{"compound": "scandium orthotantalate", "space_group": "P-4m2, tetragonal", "method": "GW (G0W0 from PBEsol)", "calculated smallest direct gap [eV]": 4.469}
{"compound": "α-quartz beryllium difluoride", "method": "GW (G0W0 from PBEsol)", "calculated smallest direct gap [eV]": 13.02}